formula & system & functional & remark & result \\
\hline
gaseous Te(OMe)2 & name: dimethoxotellurium & B2GP-PLYP-D3(BJ)//ωB97X-D3(BJ) & not checked against measurements & vertical ionisation energy (VIE) 8.16 eV; adiabatic ionization potential 7.86 eV; adiabatic electron affinity 1.14 eV; vertical detachment energy of the anion 2.60 eV \\
gaseous Cu(N2) & name: (dinitrogen)copper & B2GP-PLYP-D3(BJ)//ωB97X-D3(BJ) & not checked against measurements & vertical ionisation energy (VIE) 7.71 eV; adiabatic ionization potential 6.76 eV; vertical EA 1.03 eV; adiabatic electron affinity 1.08 eV; vertical detachment energy of the anion 1.09 eV \\